| formula | space group | system | method | result |
|---|---|---|---|---|
| PtAu$_{2}$Sn$_{4}$ intermetallic | C2/m | - | r2SCAN+rVV10 | compression modulus 93 GPa |
| yttrium zirconium oxide Y$_{4}$Zr$_{3}$O$_{12}$ | P1 | - | r2SCAN meta-GGA | volume 13.1 Å³/atom |
| sinoite (disilicon dinitride oxide) | - | - | Boltzmann equation in the hybrid HSE06 | lattice thermal conductivity anisotropy ratio κ$_{max}$/κ$_{min}$ at room temperature (BTE, HSE06) 1.29; HSE06 Boltzmann-transport lattice thermal conductivity κ$_{l}$ along the poorest-conducting direction at room temperature 76.67 W/mK; mean relative phonon linewidth at room temperature (HSE06) 0.4 %; orientationally averaged κ$_{ph}$ at room temperature from the BTE with HSE06 force constants 91.41 W/mK |
| CaAgZn | C2/m | (001) surface | r2SCAN meta-GGA | work function 2.89 eV |